Calculated properties

formula  symmetry  method  theoretical band gap [eV]
ordered Ge0.75Sn0.25O2  P2/m  hybrid DFT (HSE06)  3.22